r²SCAN run on LaCoAl(010) slab (space group C2/m), film thickness 4.4 Å finished: surface energy = 1.25 J/m2
MACE-MPA-0 (machine-learned potential) run on Na2HgSe2 (space group I4/mmm), (110) surface, 9.0 Å film finished: surface energy = 0.17 J/m2
DFT-LDA run on Co5Pd3(11-20) slab (space group P3m1), film thickness 6.5 Å (remark: doubtful: it includes the strain energy of another functional's geometry) finished: surface energy = 2.66 J/m2
GGA-PBEsol run on Ru2ZnO6 (space group P42/mnm), (001) surface, 9.1 Å film finished: surface energy = 1.39 J/m2
EAM (force field) run on PdAu8(110) slab (space group I4/mmm), film thickness 18.2 Å finished: surface energy = 1.04 J/m2
HSE run on Sr3PdSn3Bi2(10-10) slab (space group P-62m), film thickness 21.2 Å (remark: doubtful: it includes the strain energy of another functional's geometry) finished: surface energy = 0.39 J/m2
HSE03 run on Pt4NiAg (space group P4/mmm), (110) surface, 5.8 Å film (remark: doubtful: it includes the strain energy of another functional's geometry) finished: surface energy = 1.82 J/m2
SevenNet-0 (machine-learned potential) run on MoPd3(100) slab (space group I4/mmm), film thickness 3.8 Å finished: surface energy = 1.90 J/m2
PET-MAD-S 1.6 (machine-learned potential) run on MgRuGa(100) slab (space group Amm2), film thickness 6.3 Å finished: surface energy = 1.51 J/m2
GGA-PBEsol run on HgGa4Sb4Te(11-20) slab (space group R3m), film thickness 4.4 Å finished: surface energy = 0.38 J/m2
HSEsol run on Mg2CuAl(11-20) slab (space group P63/mmc), film thickness 10.9 Å (remark: doubtful: it includes the strain energy of another functional's geometry) finished: surface energy = 1.04 J/m2
PET-OMAD-S (machine-learned potential) run on K2CdSbH(010) slab (space group P21/m), film thickness 7.2 Å finished: surface energy = 0.33 J/m2
MACE-MPA-0 (machine-learned potential) run on Al5P2Sb3(100) slab (space group Imm2), film thickness 6.2 Å finished: surface energy = 0.53 J/m2
r²SCAN run on RbGaP(010) slab (space group C2/m), film thickness 7.9 Å finished: surface energy = 0.40 J/m2
MACE-MPA-0 (machine-learned potential) run on B1 ZnO(110) slab, film thickness 9.1 Å finished: surface energy = 1.37 J/m2
GGA-PBEsol run on Y4Zn3Al(10-10) slab (space group R-3m), film thickness 5.8 Å finished: surface energy = 1.33 J/m2
PET-OMat-S (machine-learned potential) run on Mg4In3(0001) slab (space group P63/m), film thickness 13.2 Å finished: surface energy = 0.37 J/m2
rev-vdW-DF2 run on Rh3Sn (space group Pm-3m), (111) surface, 11.3 Å film (remark: doubtful: it includes the strain energy of another functional's geometry) finished: surface energy = 1.61 J/m2
r²SCAN run on V3Cr5(110) slab (space group P4/mmm), film thickness 8.1 Å finished: surface energy = 3.29 J/m2
GGA-PBEsol run on In2Al3P2As3(100) slab (space group Imm2), film thickness 8.1 Å finished: surface energy = 0.72 J/m2
GGA-PBEsol run on UPtAl (space group P-62m), (10-10) surface, 5.9 Å film finished: surface energy = 1.92 J/m2
GGA-PBEsol run on V2Ru(001) slab (space group Cmcm), film thickness 10.5 Å finished: surface energy = 3.02 J/m2
HSE run on Sr5AgZn4(101) slab (space group P4/mmm), film thickness 7.5 Å (remark: doubtful: it includes the strain energy of another functional's geometry) finished: surface energy = 0.61 J/m2
DFT-LDA run on low-temperature orthorhombic NaCN(001) slab (space group Pmmn), film thickness 9.7 Å (remark: doubtful: it includes the strain energy of another functional's geometry) finished: surface energy = 0.59 J/m2